Computed values

- Sn2Zn2ScY [P6_3/mmc]: PBEsol+SOC plasma energy 2.7 eV, root mean square Fermi speed 0.56 ×10⁶ m/s, coupling weighted logarithmic mean phonon energy 15 meV, coupling weighted root mean square phonon energy 18 meV, lambda times mean square phonon energy 40 meV², phonon energy below which half of lambda lies 17 meV
- TiP-type HfP: DFT (r2SCAN) plasma energy (a) 3.7 eV, plasma energy (c) 2.5 eV
- Ta2C [Pnnm]: PBEsol+SOC plasma energy 2.5 eV, root mean square Fermi speed 0.37 ×10⁶ m/s, states of both spins at Fermi level 0.24 per eV per atom, electron phonon coupling lambda 0.21, transport electron phonon coupling 0.22, phonon energy below which half of the transport coupling lies 19 meV
- Zr6RuSb2 [P-62m]: PBEsol+SOC plasma energy (a) 2.3 eV, plasma energy (c) 4.1 eV
- HfGe [Fm-3m]: DFT (r2SCAN) plasma energy 3.3 eV, root mean square Fermi speed 0.62 ×10⁶ m/s, states of both spins at Fermi level 0.22 per eV per atom, electron phonon coupling lambda 0.22, transport electron phonon coupling 0.23, phonon energy below which half of the transport coupling lies 13 meV
- antiperovskite InNd3N: DFT (r2SCAN) plasma energy 3.2 eV, root mean square Fermi speed 0.53 ×10⁶ m/s, states of both spins at Fermi level 0.36 per eV per atom, electron phonon coupling lambda 0.27, transport electron phonon coupling 0.30, phonon energy below which half of the transport coupling lies 14 meV
- Sc3BiTe2 [I4/mmm]: DFT (r2SCAN) plasma energy 4.3 eV, root mean square Fermi speed 0.54 ×10⁶ m/s, coupling weighted logarithmic mean phonon energy 12 meV, coupling weighted root mean square phonon energy 14 meV, lambda times mean square phonon energy 110 meV², phonon energy below which half of lambda lies 12 meV
- L21 SnNi2Sc: PBEsol+SOC plasma energy 3.9 eV, root mean square Fermi speed 0.37 ×10⁶ m/s, states of both spins at Fermi level 0.63 per eV per atom, electron phonon coupling lambda 0.49, transport electron phonon coupling 0.59, phonon energy below which half of the transport coupling lies 11 meV
- Zr5Ni4Al [P4/m]: DFT (r2SCAN) plasma energy 2.7 eV, root mean square Fermi speed 0.28 ×10⁶ m/s, states of both spins at Fermi level 0.62 per eV per atom, electron phonon coupling lambda 0.49, transport electron phonon coupling 0.49, phonon energy below which half of the transport coupling lies 14 meV
- Sn3PdBa [I4mm]: DFT (r2SCAN) plasma energy 4.6 eV, root mean square Fermi speed 0.81 ×10⁶ m/s, states of both spins at Fermi level 0.34 per eV per atom, electron phonon coupling lambda 0.36, transport electron phonon coupling 0.36, phonon energy below which half of the transport coupling lies 10 meV
- NbO-type WN: PBEsol+SOC plasma energy 5.5 eV, root mean square Fermi speed 0.64 ×10⁶ m/s, states of both spins at Fermi level 0.32 per eV per atom, electron phonon coupling lambda 0.53, transport electron phonon coupling 0.55, phonon energy below which half of the transport coupling lies 18 meV
- In3BiTe2 [I4/mmm]: DFT (r2SCAN) plasma energy 5.7 eV, root mean square Fermi speed 1.05 ×10⁶ m/s, states of both spins at Fermi level 0.34 per eV per atom, electron phonon coupling lambda 0.61, transport electron phonon coupling 0.66, phonon energy below which half of the transport coupling lies 9.0 meV
- SnSrP [P4/nmm]: DFT (r2SCAN) plasma energy 4.1 eV, root mean square Fermi speed 0.80 ×10⁶ m/s, coupling weighted logarithmic mean phonon energy 8.7 meV, coupling weighted root mean square phonon energy 12 meV, lambda times mean square phonon energy 85 meV², phonon energy below which half of lambda lies 7.9 meV
- Rh3La7 [P6_3mc]: DFT (r2SCAN) plasma energy (a) 1.7 eV, plasma energy (c) 2.2 eV
- silver subfluoride (Ag2F) [P-3m1]: DFT (r2SCAN) plasma energy (a) 5.6 eV, plasma energy (c) 2.3 eV
- PbLa3C [Pm-3m]: DFT (r2SCAN) plasma energy 2.9 eV, root mean square Fermi speed 0.44 ×10⁶ m/s, states of both spins at Fermi level 0.49 per eV per atom, electron phonon coupling lambda 0.73, transport electron phonon coupling 0.78, phonon energy below which half of the transport coupling lies 10 meV
- In5RhDy [P4/mmm]: DFT (r2SCAN) plasma energy 4.9 eV, root mean square Fermi speed 0.82 ×10⁶ m/s, states of both spins at Fermi level 0.31 per eV per atom, electron phonon coupling lambda 0.31, transport electron phonon coupling 0.31, phonon energy below which half of the transport coupling lies 11 meV
- Ti5C4O [R-3m]: DFT (r2SCAN) plasma energy (a) 3.5 eV, plasma energy (c) 4.4 eV
- Zr6N [P-31m]: DFT (r2SCAN) plasma energy 2.5 eV, root mean square Fermi speed 0.24 ×10⁶ m/s, states of both spins at Fermi level 0.87 per eV per atom, electron phonon coupling lambda 0.59, transport electron phonon coupling 0.52, phonon energy below which half of the transport coupling lies 17 meV
- antiperovskite SnSc3C: PBEsol+SOC plasma energy 3.0 eV, root mean square Fermi speed 0.35 ×10⁶ m/s, coupling weighted logarithmic mean phonon energy 29 meV, coupling weighted root mean square phonon energy 34 meV, lambda times mean square phonon energy 210 meV², phonon energy below which half of lambda lies 27 meV
- SnPdMg [F-43m]: DFT (r2SCAN) plasma energy 7.6 eV, root mean square Fermi speed 1.05 ×10⁶ m/s, coupling weighted logarithmic mean phonon energy 13 meV, coupling weighted root mean square phonon energy 16 meV, lambda times mean square phonon energy 89 meV², phonon energy below which half of lambda lies 14 meV
- Zn3Pt2NiY3 [P-62m]: DFT (r2SCAN) plasma energy (a) 3.2 eV, plasma energy (c) 5.2 eV
- Bi3Sr7O2 [I4/mmm]: PBEsol+SOC plasma energy 1.9 eV, root mean square Fermi speed 0.34 ×10⁶ m/s, states of both spins at Fermi level 0.37 per eV per atom, electron phonon coupling lambda 0.28, transport electron phonon coupling 0.31, phonon energy below which half of the transport coupling lies 9.1 meV
- Sc3Sb2Te [P6_3/mmc]: PBEsol+SOC plasma energy 2.8 eV, root mean square Fermi speed 0.46 ×10⁶ m/s, coupling weighted logarithmic mean phonon energy 17 meV, coupling weighted root mean square phonon energy 21 meV, lambda times mean square phonon energy 66 meV², phonon energy below which half of lambda lies 23 meV